{"compound": "BN", "space_group": "F-43m", "system": "Zn at the B position, charge -1, atom: B with 4 N at 1.50 to 1.59 Å, 2.6 Å from the defect", "method": "r2SCAN", "net Bader charge on B in the ground state [e]": 2.23, "B Bader charge variation ΔQ with respect to the perfect lattice [e]": 0.00}
{"compound": "4H-SiC", "system": "interstitial B atom, 4H polytype, charge +1, atom: B with 3 C at 1.74 Å and 6 Si at 2.21 to 2.27 Å, part of the defect", "method": "r2SCAN", "net Bader charge on B in the ground state [e]": 0.70}